Formula  Space group  Case  Functional  E_surf [J/m2]
tetragonal CaGeO3  I41/a  (100) surface  DFT (r2SCAN)  2.11